According to r²SCAN, Be₂PN₃ (space group C222₁) has a density of 3.25 g/cm³, an energy above competing phases of 9 meV/atom and a cohesive energy of 5.39 eV/atom.